DFT results

Calculations on ruthenium deposition on the (101̄5) face of Ru by thermal ALD cycles of Ru(acac)2(CO)₂/O₂/H₂ (doses: 10 Pa for 2 s then 100 Pa for 10 s then 100 Pa for 10 s, with 5 s purges, acac: acetylacetonate) with a mean-field microkinetic model on optB88-vdW//rev-vdW-DF2 (worse than guessing on published processes) (remark: this model missed its lab check; every site acts as a step edge in the model; the precursor already loosens a ligand as it lands; the model has no sink for the precursor's carbon, so any that stays limits growth; no growth of Ru; that may be false, as this functional puts deposition too far uphill) yield a net Ru growth per cycle (100 °C) of 0.00 atoms/nm².